1. aqueous cleavage of the Si-Si bond of Si(OH)-Si at a corner of a ten-atom cage cut from silicon and capped with H, as on a (111) face (a cluster model of silicon) by F⁻ with NH4⁺, reactants plus 3 explicit H2O, preformed etchant complex conc. 1 M, associative mechanism: ωB97M-V/C-PCM//B3LYP-D4 (remark: this method missed its lab check; the change with temperature is unreliable) decadic logarithm of the Eyring–Polanyi rate per bond in s⁻¹ at 80 °C with the pre-formed etchant complex at 1 mol dm⁻³ 1.3
2. the aqueous cleavage of the Zn-S bond of Zn(OH)(H2O)2-SH (a cluster model of ZnS) by OH⁻, 3 further explicit waters, etchant at 1 mol/L, hydrolysis: PBE0-D3(BJ)/SMD//B3LYP-D4 (remark: this method missed its lab check; the change with temperature is unreliable; the metal has fewer neighbors than in many solids, so may react far more easily than its film; the metal may hold too few waters; ωB97M-V's barriers on metals are below measured ones) log10 of the pseudo-first-order Eyring rate constant per bond in s⁻¹ at 80 °C and 1 mol/L etchant 3.8
3. wet-etch step in which HF in water breaks the Si-C bond of the SiC or SiCO model cluster Si(OH)₃-CH₂Si(OH)₃, with 3 extra explicit water molecules and 1 M etchant, via an associative route: r2SCAN-D4/SMD//B3LYP-D4 (remark: this method missed its lab check; the change with temperature is unreliable) log10 of the pseudo-first-order Eyring rate constant per bond in s⁻¹ at 80 °C and 1 mol/L etchant -8.7
4. wet-etch step in which HF in water breaks the Si-C bond of the SiC or SiCO model cluster SiF₃-CH₂CH₂SiH₃, with 3 extra explicit water molecules and 1 M etchant, via an associative route: ωB97M-V/C-PCM//B3LYP-D4 (remark: this method missed its lab check; the change with temperature is unreliable) log10 of the pseudo-first-order Eyring rate constant per bond in s⁻¹ at 80 °C and 1 mol/L etchant -10.1
5. aqueous cleavage of the Ge-Ge bond of GeH3-GeH3 (a cluster model of germanium) by water (helped by NH3), 3 additional explicit water molecules, 1 M etchant, direct pathway without adduct formation: LC-ωPBE-D3(BJ)/SMD//B3LYP-D4 (remark: this method missed its lab check; the change with temperature is unreliable; ωB97M-V's barriers for Ge and SiGe are far above those from measured etch rates) log10 of the pseudo-first-order Eyring rate constant per bond in s⁻¹ at 80 °C and 1 mol/L etchant -9.4
6. neutral Si–N hydrolysis of SiF₃-NHSiH₃ (Si3N4 cluster model) in water, 1 extra explicit H2O, pure water, associative mechanism: ωB97M-V/C-PCM//B3LYP-D4 (remark: this method missed its lab check; the change with temperature is unreliable; ωB97M-V's Si-N barriers are far below those from measured etch rates) log10 k (Eyring, per bond, k in s⁻¹, 80 °C, pure water) 1.5, log10 k (Eyring, per bond, k in s⁻¹, 160 °C, pure water) 2.0
7. the aqueous cleavage of the Si-O bond of SiH(GeH3)2-OH (a cluster model of SiGe) by OH⁻, 3 further explicit waters, etchant at 1 mol/L, associative path: PBE0-D3(BJ)/SMD//B3LYP-D4 (remark: this method missed its lab check; the change with temperature is unreliable) log10 of the pseudo-first-order Eyring rate constant per bond in s⁻¹ at 80 °C and 1 mol/L etchant 3.4
8. aqueous-phase reaction of HF, with H₃O⁺, on GeH₃-H that breaks its Ge-H bond, direct reaction with 1 M pre-associated etchant without forming an adduct, 3 extra explicit solvent waters: r2SCAN-D4/SMD//B3LYP-D4 (remark: this method missed its lab check; the change with temperature is unreliable; ωB97M-V's barriers for Ge and SiGe are far above those from measured etch rates) decadic logarithm of the Eyring–Polanyi rate per bond in s⁻¹ at 80 °C with the pre-formed etchant complex at 1 mol dm⁻³ -6.0